| Formula | System | Theory | Remark | Change from the bulk in the spacing between cation layers 1 and 2 (counted from the face with the higher vacuum level) [%] | Change from the bulk in the spacing between cation layers 2 and 3 (counted from the face with the higher vacuum level) [%] | Change from the bulk in the spacing between cation layers 3 and 4 (counted from the face with the higher vacuum level) [%] | Change from the bulk in the spacing between cation layers 4 and 5 (counted from the face with the higher vacuum level) [%] | Change from the bulk in the spacing between cation layers 5 and 6 (counted from the face with the higher vacuum level) [%] | Change from the bulk in the spacing between cation layers 6 and 7 (counted from the face with the higher vacuum level) [%] |
|---|---|---|---|---|---|---|---|---|---|
| freestanding Hf0.5Zr0.5O2 membrane with (011) faces and 8 cation layers, derived from the monoclinic P21/c polymorph | Hf and Zr on alternating planes, each surface covered with 1 HCl per 38 Å² cell | r2SCAN+rVV10 | not checked against measurements; sensitive to the arrangement of H | -8.0 | 2.8 | -1.2 | 1.0 | -1.1 | 2.7 |